Computed values

r2SCAN gives orthorhombic PdBa2F6 in Cmce a minimum palladium–fluorine bond distance d_min of 1.98 Å and a minimum barium–fluorine bond distance d_min of 2.65 Å.